First-principles data

distorted cubic TaN(100) without adsorbates, surface Ta atom (bonded to 5 N, and to C of the adsorbate; 0.6 Å below the adsorbate-free surface's top heavy atom) beside intact adsorbed CF3COOH, coverage 0.65 per nm²; RPBE ΔSCF on r2SCAN+rVV10 geometries (remark: its lab check passed, but had no case like this; the thin slab distorts; the surface is metastable, as it has a lower form; the slab is probably too thin, so it may be 0.4 eV off); XPS chemical shift of Ta 4f7/2 from the substrate component -0.50 eV